non-crystalline InGaZnO$_4$ formed by cooling at 3 kelvin per picosecond, In atom (neighbours O at 2.09, 2.13, 2.15, 2.24, 2.25 and 2.26 Å; nearest metal Ga at 2.89 Å; 2.22 Å from the defect) at an O vacancy (charge +2; the missing O was bonded to 3 In; nearest metals In at 2.2 Å, In at 2.3 Å, In at 2.4 Å, Zn at 2.8 Å and Ga at 3.4 Å); r²SCAN (remark: such values missed their lab check, which had only other elements; a learned potential made the glass; includes a lasting rearrangement of the glass; the sign means little, as η is near 1); ¹¹⁵In quadrupolar coupling constant C_Q: -195 MHz; quadrupole asymmetry parameter η: 0.91
In$_2$O$_3$ with an amorphous structure, In atom (bonded to 4 O; 2.87 Å from the defect) at an O vacancy (charge 0; the missing O was bonded to 4 In; nearest metals In at 1.8 Å, In at 2.2 Å, In at 2.9 Å, In at 3.0 Å and In at 3.1 Å); r²SCAN (remark: such values missed their lab check, which had only other elements; a learned potential made the glass; it may ionize in a larger cell; includes a lasting rearrangement of the glass); ¹¹⁵In quadrupolar coupling constant C_Q: 207 MHz; quadrupole asymmetry parameter η: 0.84
amorphous In-Ga-Zn oxide (In:Ga:Zn = 4:2:3), In atom (bonded to 5 O; 3.97 Å from the defect) at interstitial H (charge -1; as a hydroxyl; nearest metals Zn at 2.6 Å, In at 2.6 Å, In at 2.7 Å, Ga at 2.8 Å and Ga at 3.1 Å); LAK on r2SCAN geometries (remark: such values missed their lab check, which had only other elements; a learned potential made the glass; it may ionize in a larger cell; metals trap two of the electrons, and in HSE06 such forms are almost never as stable as charge +1); ¹¹⁵In quadrupolar coupling constant C_Q: 310 MHz
amorphous In-Ga-Zn oxide (In:Ga:Zn = 5:1:3), In atom (bonded to 6 O; 3.90 Å from the defect) at interstitial H (charge +1; as a hydroxyl; nearest metals Zn at 2.4 Å, In at 2.7 Å, Ga at 2.8 Å, In at 2.8 Å and Zn at 3.0 Å); r²SCAN (remark: such values missed their lab check, which had only other elements; a learned potential made the glass); ¹¹⁵In quadrupolar coupling constant C_Q: -135 MHz; quadrupole asymmetry parameter η: 0.54
amorphous In-Ga-Zn oxide (In:Ga:Zn = 2:1:1), In atom (bonded to 7 O; 3.66 Å from the defect) at an O vacancy holding one H (charge +1; as H on metal; the missing O was bonded to 3 In and 1 Zn; nearest metals In at 1.9 Å, In at 2.2 Å, In at 2.3 Å, Ga at 3.5 Å and Zn at 3.5 Å); r²SCAN (remark: such values missed their lab check, which had only other elements; a learned potential made the glass; includes a lasting rearrangement of the glass); ¹¹⁵In quadrupolar coupling constant C_Q: -103 MHz; quadrupole asymmetry parameter η: 0.75